Simulation summary

* Zr₃Pd₅AuAl₃ (Imm2, orthorhombic): PET-OMAD-S (machine-learned potential) mean atomic volume 16 Å3/atom
* Sc₃Ni₆Zn₂In (Immm, orthorhombic): r²SCAN mean atomic volume 14 Å3/atom